DFT results

Compound & System & Functional & Bader charge of the reacting Ru atom at the transition state [e] & Bader charge of the reacting C atom at the transition state [e] & Bader charge of the reacting H atom at the transition state [e] \\
\hline
clean Ru(0001) & reaction Hf(OtBu)4 → C16H35HfO4* + H* (by C-H scission; Hf(OtBu)4 = tetrakis(tert-butoxo)hafnium) at a full inhibitor layer of 3-hexyne (bound by hexyne → C6H9* + ½ H2; 3.2 per nm²), less one molecule per cell,, lateral cell area: 1.57 nm² & r2SCAN+rVV10 & 0.12 & -0.20 & -0.05 \\